With PBEsol, we obtain for Cd3Sn2Se3TeS (Cm) a volume of 29.2 Å³/atom. With r2SCAN+D3(BJ), we obtain for CI4 (Cmc21) a volume of 39.3 Å³/atom.